- (100) boundary between ferroelectric domains with polarizations 180° apart in tetragonal KNbO3, at -3% biaxial strain across the polar axis: r2SCAN+rVV10 Nb mean bond length (domain interior) 1.923 Å, K mean bond length (domain interior) 2.834 Å, avg. Nb bond length, DW region 1.925 Å, avg. K bond length, DW region 2.833 Å, ⟨d(K)⟩, saddle point of wall motion 2.833 Å, ⟨d(Nb)⟩, saddle point of wall motion 2.001 Å
- F⁻ + C2F5⁺ ion-pair channel of gas-phase C2F6 under electron impact, parent molecule: hexafluoroethane: PBE0-D3(BJ)//ωB97X-D3(BJ) (remark: not checked against measurements) thermodynamic energy threshold E_thr at 0 K 11.26 eV
- one NH3 molecule on free-standing monolayer h-BN with a ten-atom hole (two fused rings) whose 8 rim atoms each carry one H, the relaxed defect's two sides differ, and one is called the upper, in its physisorption well on the upper side: r2SCAN+rVV10 longest N-H bond length in the molecule 1.017 Å, maximal single-atom displacement in the host sheet 0.71 Å, total magnetization 0.00 Bohr magnetons
- a-InGaZnO4 (cooling rate 3 K/ps), In atom (bonded to 6 O; 3.19 Å from the defect) at an O vacancy holding one H (charge -1; as H on metal; the missing O was bonded to 2 Ga and 1 Zn; nearest metals Zn at 1.4 Å, Ga at 1.4 Å, Ga at 2.0 Å, Zn at 3.4 Å and Zn at 3.7 Å): DFT (r2SCAN) (remark: not checked against measurements; a learned potential made the glass; it may ionize in a larger cell; metals trap two of the electrons, and in HSE06 such forms are almost never as stable as charge +1; without the cell's charged background, about 0.2 eV higher per unit of positive charge; with the core hole its sign may differ) initial-state chemical shift of the In 1s binding energy from its mean in the defect-free film 0.34 eV, ΔEB(In 1s, initial state) with respect to the same site in the defect-free cell 0.15 eV